tetragonal Ca1 In2 La4 N2 Sr1 (space group I4/mmm)
functional: DFT-HSE06
atomic volume: 26.9 Å3/atom

monoclinic Ag1 Al3 Cu1 Ir1 (space group P2/m)
functional: DFT-PBEsol
atomic volume: 16.8 Å3/atom

trigonal Al3 As1 N1 P1 (space group P3m1)
functional: PET-OMAD-S (machine-learned potential)
atomic volume: 17.5 Å3/atom

ScRhPdCd (space group F-43m)
functional: DFT-PBEsol
atomic volume: 16.4 Å3/atom

Hf2N (space group R-3m)
functional: BLYP
atomic volume: 16.1 Å3/atom

rhombohedral Ba2 Nb2 O8 Sr1 (space group R-3m)
functional: PET-MAD-S 1.6+D3(BJ) (machine-learned potential)
atomic volume: 16.7 Å3/atom

orthorhombic Ge3 Si7 (space group Imm2)
functional: DFT-PBEsol
atomic volume: 20.8 Å3/atom

hexagonal C1 Ga1 V2 (space group P63/mmc)
functional: SevenNet-0 (machine-learned potential)
atomic volume: 12.0 Å3/atom